Computed values

Within PBEsol on HSE06 geometries, the (V$_{\mathrm{O}}$ + W$_{\mathrm{Hf}}$) complex in monoclinic HfO$_{2}$ (charge -2, spin 1, on the O site with 3 Hf at a mean 2.08 Å, about C1 symmetry, nucleus: Hf with 6 O at 2.07 to 2.40 Å and 1 W at 2.77 Å, 2.77 Å from the atom with the most spin) (remark: hardly checked against measurements for such a metal; the ground state is unsure; the isotropic part lacks core polarization) is found to have a Hf-177 isotropic HFCC of -4.31 MHz and a ¹⁷⁷Hf dipolar HFC A$_{dip}$ (A∥ = A$_{iso}$ + 2A_dip) of 2.50 MHz.